Simulation summary

* wurtz-stannite Cu2HgSiS4: PET-OMat-S (machine-learned potential) E_f -0.4 eV atom⁻¹
* lisiguangite (CuPtBiS3): r2SCAN E_f -0.5 eV atom⁻¹
* CrCu8 (I4/mmm, no. 139): r2SCAN+rVV10 E_f 0.1 eV atom⁻¹
* Ta3Nb3Mo2 (R-3m): PBEsol E_f 0.0 eV atom⁻¹
* GeBiSbTe4 (Pm, no. 6), atomically thin sheet, 1L: LDA (remark: doubtful: it includes the strain energy of another functional's geometry) E_f -0.1 eV atom⁻¹
* Cs2BaZn2S4 (C2/m): PET-OMat-S (machine-learned potential) E_f -1.2 eV atom⁻¹
* Ba4C4BrCl (C2): TM E_f -0.9 eV atom⁻¹
* LaAu3 (P63/mmc, no. 194): HSE06 E_f -0.7 eV atom⁻¹
* ScPd2Ga (P63/mmc, no. 194): BEEF-vdW (remark: doubtful: it includes the strain energy of another functional's geometry) E_f -0.8 eV atom⁻¹
* LiInSi2O6 (C2/c, no. 15): HSE06 E_f -2.5 eV atom⁻¹
* La3Pd2CuIn3 (P-62m, no. 189): r2SCAN+SOC (remark: doubtful: it includes the strain energy of another functional's geometry) E_f -0.8 eV atom⁻¹
* CaLaCo4As4 (P4/mmm, no. 123): LDA (remark: doubtful: it includes the strain energy of another functional's geometry) E_f -0.7 eV atom⁻¹
* Sc2Co3Al (P63/mmc, no. 194): MACE-MPA-0 (machine-learned potential) E_f -0.4 eV atom⁻¹
* Sr2IrAuIn4 (Amm2, no. 38): HSE06 (remark: doubtful: it includes the strain energy of another functional's geometry) E_f -0.5 eV atom⁻¹
* HfMoGe (Pnma): PET-OMat-S (machine-learned potential) E_f -0.5 eV atom⁻¹
* V3Cu2 (I4/mmm, no. 139): PET-OMat-S (machine-learned potential) E_f 0.0 eV atom⁻¹
* BeCd4SSe4 (R3m): r2SCAN E_f -0.7 eV atom⁻¹
* FePt3Au2 (C2/m): PBEsol E_f 0.0 eV atom⁻¹
* In4PAsBi2 (Amm2): PBEsol+D3 E_f 0.0 eV atom⁻¹
* PdZn3 (I4/mmm): HSE06 (remark: doubtful: it includes the strain energy of another functional's geometry) E_f -0.4 eV atom⁻¹
* Ba4SbTe2Br (I4/mmm, no. 139): OFR2 E_f -1.8 eV atom⁻¹
* Lu6Al2N (Fm-3m, no. 225): PBEsol E_f -0.6 eV atom⁻¹
* Ni2Cu3Al4In (Cm, no. 8): MACE-MPA-0 (machine-learned potential) E_f -0.3 eV atom⁻¹
* Zr4TiZn (P4/mmm, no. 123): r2SCAN E_f -0.1 eV atom⁻¹
* Ca4MgTe4S (Immm, no. 71): mBEEF E_f -1.7 eV atom⁻¹
* Mg3Zn2In (P4/mmm): PET-OMat-S (machine-learned potential) E_f -0.1 eV atom⁻¹
* Hf5Se4 (I4/m, no. 87): PBEsol E_f -1.0 eV atom⁻¹
* VCr2 (Cmcm): r2SCAN-L (remark: doubtful: it includes the strain energy of another functional's geometry) E_f 0.0 eV atom⁻¹
* Ba2SrCaTe4 (P2/m): WC (remark: doubtful: it includes the strain energy of another functional's geometry) E_f -1.7 eV atom⁻¹
* AgInSn (F-43m, no. 216): PBEsol E_f 0.0 eV atom⁻¹
* YTi2Ir2 (I4/mmm, no. 139): HSE06 (remark: doubtful: it includes the strain energy of another functional's geometry) E_f -0.9 eV atom⁻¹
* K4Cd2PbSn (Amm2, no. 38): PBEsol+D3 (remark: doubtful: it includes the strain energy of another functional's geometry) E_f -0.2 eV atom⁻¹